According to r2SCAN meta-GGA, BaCuFTe (P21/m) has a formation energy of -2.15 eV atom⁻¹.
According to the study of adsorption in HSE06+D4 (starting from r2SCAN's structures), the (001) facet of Ta-W-Au compound TaWAu (P4/mmm) has a ΔE_H* (HSE06+D4) of -0.30 eV.
At the r2SCAN+rVV10 level, AgIn6Li2Se12Tl3 (I-4) shows a computed band gap Eg of 0.63 eV.
According to the study of doping limits (r2SCAN, against HSE06's band edges), Mg4B6O13 (I-43m) has a p-type Fermi-level pinning energy above the valence-band maximum of 1.22 eV and a CBM energy minus n-type Fermi-level pinning energy of 0.96 eV.